First-principles data

Calculations on a Zn atom (bonded to 4 O; 2.99 Å from the defect) at an O vacancy (charge +2; the missing O was bonded to 1 In and 2 Ga; nearest metals In at 2.1 Å, Ga at 2.6 Å, Ga at 2.7 Å, Ga at 2.8 Å and Zn at 3.0 Å) in amorphous form of InGaZnO4 with HSE06 on r²SCAN geometries (remark: such values missed their lab check; a learned potential made the glass; includes a lasting rearrangement of the glass) yield a ⁶⁷Zn quadrupolar coupling constant C_Q of 31.6 MHz.
Calculations on a Zn atom (bonded to 3 O; to 4 O without the defect; 2.36 Å from the defect) at an O vacancy holding one H (charge +1; as H on metal; the missing O was bonded to 4 Zn; nearest metals Zn at 1.9 Å, Zn at 2.1 Å, Zn at 2.4 Å, Zn at 2.8 Å and Zn at 2.9 Å) in amorphous In-Ga-Zn oxide (In:Ga:Zn = 1:1:4) with r2SCAN (remark: such values missed their lab check; a learned potential made the glass) yield a ⁶⁷Zn quadrupolar coupling constant C_Q of 42.3 MHz and a quadrupolar asymmetry parameter η_Q of 0.36.
With HSE06 on r²SCAN geometries, we obtain for a Zn atom (bonded to 4 O; 2.63 Å from the defect) at interstitial H (charge -1; as a hydroxyl; nearest metals Ga at 2.4 Å, Zn at 2.5 Å, Zn at 2.5 Å, Zn at 2.6 Å and Zn at 3.0 Å) in amorphous Ga-Zn-O with Ga:Zn = 1:5 (remark: such values missed their lab check; a learned potential made the glass; it may ionize in a larger cell; metals trap two of the electrons, and in HSE06 such forms are almost never as stable as charge +1; includes a lasting rearrangement of the glass) a ⁶⁷Zn quadrupolar coupling constant C_Q of 10.5 MHz.
Calculations on a Zn atom (bonded to 4 O; 3.37 Å from the defect) at interstitial H (charge -1; as H on metal; nearest metals Zn at 1.8 Å, In at 1.9 Å, Zn at 2.4 Å, In at 3.3 Å and Zn at 3.4 Å) in amorphous multicomponent oxide with In, Ga and Zn cations in a mole ratio of 2:1:2 with LAK on r²SCAN geometries (remark: such values missed their lab check; a learned potential made the glass; usually not the lowest form at this charge) yield a ⁶⁷Zn quadrupolar coupling constant C_Q of 17.0 MHz.
With LAK on r²SCAN geometries, we obtain for a Zn atom (bonded to 4 O at 2.00 to 2.11 Å) in amorphous In-Zn-O with In:Zn = 1:3 (quenched, defect-free, sample ID 4) (remark: such values missed their lab check; a learned potential made the glass) a ⁶⁷Zn quadrupolar coupling constant C_Q of -18.0 MHz.
Calculations on a Zn atom (bonded to 4 O at 1.92 to 2.11 Å) in amorphous In-Zn-O with In:Zn = 1:5 (quenched, defect-free, sample ID 1) with LAK on r²SCAN geometries (remark: such values missed their lab check; a learned potential made the glass) yield a ⁶⁷Zn quadrupolar coupling constant C_Q of 30.4 MHz.
With HSE06 on r²SCAN geometries, we obtain for a Zn atom (bonded to 4 O at 1.92 to 2.00 Å) in amorphous In-Ga-Zn oxide (In:Ga:Zn = 1:3:6) (defect-free, quenched sample 1) (remark: such values missed their lab check; a learned potential made the glass; the sign means little, as η is near 1) a ⁶⁷Zn quadrupolar coupling constant C_Q of -11.1 MHz.